DFT results

| compound | symmetry | system | experimental value | functional | remark | result |
|---|---|---|---|---|---|---|
| RbAuICl | R3m | - | - | DD-RSH-CAM | - | calculated bandgap 6.43 eV |
| ScRuGa₅ | P4/mmm, #123 | - | - | HISS | - | volume 16.7 Å3/atom |
| LiSr₂CuAs₂ | P6̄m2, #187 | - | - | HSE | doubtful | effective mass of electrons 0.13 m₀ |
| Zr3Ti3MnCo2Pd3 | Cmm2 | - | - | GGA-PBEsol | doubtful: it relaxed to a cell whose proportions differ from the given one's by over 8% | K_0 168 GPa |
| NaInSe₂ | I4̄2d, #122 | - | - | r2SCAN+D3(BJ)-ATM | - | low-frequency dielectric constant 7.9 |
| CaCdAg₄S₄ | C2/m, #12 | - | - | HSE | - | density 5.768 g cm⁻³; average nearest-neighbor distance 2.669 angstrom; a-axis lattice constant 15.47 angstrom; length of lattice vector b 4.171 angstrom; lattice constant c 7.151 angstrom; β (conventional cell) 117.3 degrees |
| Ta₂WSi₆ | C222, #21 | - | - | HSE | - | calculated bandgap 0.00 eV |
| Ta₂WMoC₄ | Pmm2, #25 | - | - | r2SCAN+rVV10 | - | average DOS within approximately ±0.2 eV of the Fermi level 0.490 states/eV per atom |
| TaV₅C₃ | R3, #146 | at the lattice parameters of TaNb₅C₃ | - | GGA-PBEsol | doubtful | phonon resistivity ρ_ph perpendicular to c at T = 300 K 156.2 μΩ-cm; phonon resistivity ρ_ph parallel to c at T = 300 K 178.9 μΩ-cm; electron-phonon coupling strength λ 0.645; average distance an electron travels between collisions at 300 K 1.589 nm |
| pyrite FeS₂ | Pa3̄, #205 | at a pressure of 5 GPa | - | DSH | - | calculated bandgap 2.40 eV |
| CuAlI₄ | I4̄, #82 | - | - | r²SCAN | - | volume 37.9 Å3/atom |
| MgCr₂O₅ | Cmcm, #63 | at the lattice parameters of MgV₂O₅ | - | r²SCAN | - | average nearest-neighbor distance 1.796 angstrom; mean radius of the first coordination shell around the chromium site 1.643 angstrom |
| rock-salt InSe | Fm-3m | - | InSe (γ (3R), R3m): highest zone-centre phonon = 225 cm⁻¹ (single crystal, A1 nonpolar mode, Raman scattering) | PET-MAD-S 1.6 (machine-learned potential) | without LO-TO splitting | ω_max(Γ) 84 cm^-1 |
| IrNiCu2 | P4mm | - | - | PET-OMat-S (machine-learned potential) | - | lowest zone-center optical phonon frequency (negative if imaginary) 108.0 cm^-1 |
| Ti2NbIn | Cmmm | - | - | TM | - | average DOS within approximately ±0.4 eV of the Fermi level 1.078 states/eV per atom |
| Be₃SnS₂Te₂ | P3m1, #156 | at a pressure of 6 GPa | - | r2SCAN+SOC | - | average DOS within approximately ±0.2 eV of the Fermi level 0.197 states/eV per atom |